DFT results

PET-MAD-S 1.6 (machine-learned potential) gives In2SnSTe2 (P3m1) a volume of 28.6 Å³ per atom.
MACE-MPA-0 (machine-learned potential) predicts that SrZnSbH (P3m1, #156) has a shear modulus (Hill average) of 30.22 GPa, a Young's modulus (Hill average) of 74.11 GPa, an elastic constant C11 of 101.7 GPa, an elastic constant C12 of 33.96 GPa, an elastic constant C13 of 22.07 GPa and an elastic constant C33 of 62.03 GPa.
DFT-HSE06 predicts that Ag6TeSe6 (R-3m, #166) has a volume of 24.2 Å³ per atom.
MACE-MPA-0 (machine-learned potential) gives ScTiPd4Al2 (P4/mmm, #123) a bulk modulus of 130 GPa.
rev-vdW-DF2 predicts that HfSn2Te6 (P-3m1) has a lowest optical phonon at the zone centre (negative if imaginary) of 14.32 cm⁻¹.
DFT-PBEsol gives LaRuNi (Imma, #74) a longitudinal speed of sound in a polycrystal of 4.367 km/s, a transverse speed of sound in a polycrystal of 1.911 km/s and an elastic Debye temperature of 249.8 K.
DFT-PBEsol predicts that HfCuGa2 (P4/mmm, #123) has a volume of 15.4 Å³ per atom.
DFT-r2SCAN gives LiNbO2 (lithium niobite) (R3m, #160) a lattice constant a of 2.896 Å, a lattice constant c of 15.90 Å, a density of 5.687 g/cm³, a mean distance to the nearest neighbour of 2.107 Å and a mean distance from Li to its 6 nearest neighbours of 2.132 Å.
rVV10 predicts that At2Br (C2, #5) has a lattice constant a of 7.554 Å, a lattice constant b of 4.661 Å, a lattice constant c of 14.39 Å, a density of 6.582 g/cm³, a mean distance to the nearest neighbour of 2.922 Å and a β of the conventional cell of 95.18 °.
PET-OMAD-S (machine-learned potential) gives MgLa2Al (Fm-3m, #225) (at the lattice parameters of MgY2Al) (remark: without LO-TO splitting) a highest zone-center phonon frequency of 241 cm⁻¹.
r2SCAN+rVV10 gives Sc2Au4ZnGa (P4/mmm, #123) (at the lattice parameters of Sc2Rh4ZnGa) a calculated band gap of 0.00 eV.
DFT-PBEsol predicts that CaPdRuSi2 (I-4m2, #119) (remark: without LO-TO splitting) has a highest zone-center phonon frequency of 418 cm⁻¹.
DFT-r2SCAN predicts that Na2YBiTe3Se (Pm, #6) ((010) plane strained biaxially by +2%, remaining dimensions unchanged) has a mean distance to the nearest neighbour of 3.048 Å, a shortest distance from Bi to its first shell of neighbours of 3.028 Å and a longest distance from Bi to its first shell of neighbours of 3.223 Å.
DFT-PBEsol predicts that CsMg2Cd2P3 (P4mm, #99) has an elastic Debye temperature of 247.7 K.
DFT (LDA) predicts that Hf2NbSe2Te4 (P3m1, #156) (under uniaxial strain of +0.5% in the [11-20] direction) has a density of states within about 0.2 eV of the Fermi level of 0.402 states/eV per atom, an energy relative to the unstrained cell of 0.197 meV/atom and a uniaxial stress, positive in tension of 0.496 GPa.
HISS predicts that LaZnAs (P63/mmc, #194) has a calculated band gap of 0.00 eV.
LMBJ gives scheelite-type BaWO4 (I41/a) (-2% biaxial strain in the (001) plane) a calculated smallest direct gap of 5.959 eV.
DFT-r2SCAN predicts that Cd2Zn2S3Se (Amm2) has a hole mass (harmonic mean over directions) of 0.370 m_e.
MACE-MPA-0 (machine-learned potential) predicts that YCuIn (C2/m, #12) has a volume of 21.8 Å³ per atom.
DFT-r2SCAN predicts that LuBiV2O8 (I-4, #82) has a lowest optical phonon at the zone centre (negative if imaginary) of 86.21 cm⁻¹.
DFT (LDA) predicts that Al5N2As3 (R3m) (on the lattice of Al5N2P3) has a density of states within about 0.2 eV of the Fermi level of 0.119 states/eV per atom.
WC predicts that Mn2GaGe (I4mm) (remark: doubtful: the result may owe much to the strain of another method's geometry) has a net magnetic moment of 1.35 μB per atom.
DFT-HSE06 predicts that Zr3Pd4P4 (I-42m) has a lowest optical phonon at the zone centre (negative if imaginary) of -57.68 cm⁻¹.
DFT-PBEsol predicts that RbMg4As3 (P4/mmm, #123) (at the lattice parameters of RbMg4Sb3) has a calculated band gap of 0.78 eV.
DFT-HSE06 predicts that Be3MgS2Se2 (R3m, #160) has a calculated band gap of 2.88 eV.
r2SCAN+SOC predicts that Mg2ScCu (F-43m) (on the lattice of Mg2ScPd) has a density of states within about 0.2 eV of the Fermi level of 0.554 states/eV per atom and a mean Fermi velocity of 4.180 10⁵ m/s.
DFT-HSE06 predicts that Ti2RhPtPb2 (P-6m2) (on the lattice of Ti2RhPtAl2) has a calculated band gap of 0.00 eV.
DFT-PBEsol gives ordered Na0.5Li1.5BF5 (C2/m, #12) (biaxial ε∥ = -0.5%, (001) plane) a lowest optical phonon at the zone centre (negative if imaginary) of -80.87 cm⁻¹.
MACE-MPA-0 (machine-learned potential) gives Mg4SnGeO8 (P3m1) an elastic constant C44 of 38.21 GPa, a Poisson's ratio (Hill average) of 0.335, a longitudinal speed of sound in a polycrystal of 6.114 km/s, a transverse speed of sound in a polycrystal of 3.049 km/s and an elastic Debye temperature of 444.8 K.
DFT-r2SCAN predicts that ordered Cd0.75Mg0.25S0.75Te0.25 (P3m1, #156) has a density of 4.508 g/cm³, a mean distance to the nearest neighbour of 2.551 Å, a lattice constant a of 4.244 Å, a lattice constant c of 13.82 Å and a mean distance from the Mg site to its 4 nearest neighbours of 2.511 Å.
MACE-MPA-0 (machine-learned potential) gives ordered Mg0.375Cd0.375Zn0.25O (P4mm, #99) a formation energy of -1.78 eV per atom.
DFT-r2SCAN gives BeCd3S2Te2 (Fmm2, #42) (remark: doubtful) a mean electronic relative permittivity of 6.648 and a long-wavelength refractive index (mean over directions) of 2.578.